{"formula": "Fe11Si5", "sg": "Pm-3m", "xc": "PBEsol+DMFT", "long-time d-shell moment in the paramagnet (maximum over sites) [Bohr magnetons]": 2.373, "highest instantaneous on-site magnetic moment of the d electrons [Bohr magnetons]": 2.628}
{"formula": "Ir7Ni", "sg": "Fm-3m", "case": "Zn-for-Ni substitution, 1-in-4 replacement", "xc": "PBEsol+DMFT", "long-time d-shell moment in the paramagnet (maximum over sites) [Bohr magnetons]": 0.378, "highest instantaneous on-site magnetic moment of the d electrons [Bohr magnetons]": 1.085}
{"formula": "Fe5Si3", "sg": "P63/mcm", "case": "Ir substituting for Fe (8-fold site), 1 in 20", "xc": "PBEsol+DMFT", "long-time d-shell moment in the paramagnet (maximum over sites) [Bohr magnetons]": 1.035, "highest instantaneous on-site magnetic moment of the d electrons [Bohr magnetons]": 1.964}
{"formula": "Fe4Cu3CdO12", "sg": "Im-3", "case": "neutral vacant Fe site, periodic cell with 40 atoms", "xc": "PBEsol+DMFT", "long-time d-shell moment in the paramagnet (maximum over sites) [Bohr magnetons]": 4.456, "highest instantaneous on-site magnetic moment of the d electrons [Bohr magnetons]": 4.520}
{"formula": "CrCoGe", "sg": "P6_3/mmc", "case": "Ga-for-Ge substitution, 1-in-12 replacement", "xc": "PBEsol+DMFT", "long-time d-shell moment in the paramagnet (maximum over sites) [Bohr magnetons]": 2.204, "highest instantaneous on-site magnetic moment of the d electrons [Bohr magnetons]": 2.817}
{"formula": "Ti6Al2O", "sg": "P-3m1", "case": "(0001) surface, 4.6 Å film", "xc": "PBEsol+DMFT", "long-time d-shell moment in the paramagnet (maximum over sites) [Bohr magnetons]": 0.396, "highest instantaneous on-site magnetic moment of the d electrons [Bohr magnetons]": 1.690, "quasiparticle mass renormalisation": 1.358}
{"formula": "GdIrIn", "sg": "P31m", "case": "Co-for-Ir substitution (next to 6 Gd and 3 In), 1-in-9 replacement", "xc": "PBEsol+DMFT", "long-time d-shell moment in the paramagnet (maximum over sites) [Bohr magnetons]": 0.361, "highest instantaneous on-site magnetic moment of the d electrons [Bohr magnetons]": 1.486}
{"formula": "delafossite PdCoO2", "sg": "R-3m", "case": "Na substituting for Pd, 1 in 7", "xc": "PBEsol+DMFT", "long-time d-shell moment in the paramagnet (maximum over sites) [Bohr magnetons]": 0.060, "highest instantaneous on-site magnetic moment of the d electrons [Bohr magnetons]": 1.055}